First-principles data

formula & case & theory & remark & binding energy of the W 4f7/2 photoemission line (zero at the Fermi level, calibrated using one measured line) [eV] & W 4f7/2 chemical shift referenced to the substrate's own W 4f7/2 line [eV] \\
\hline
clean W(110) & surface W atom (bonded to H and 10 W, and to 2 C of the adsorbate; 0.1 Å above the adsorbate-free surface's top heavy atom; one of 2 alike) beside the adsorbed product of the step ZnEt* → Zn* + Et* (earlier: ZnEt2 dissociates at its bond to Et), coverage 0.88 per nm² & PBEsol ΔSCF on r²SCAN+rVV10 geometries & its lab check passed, but had no case like this; the product may have lower forms & 31.36 & -0.03 \\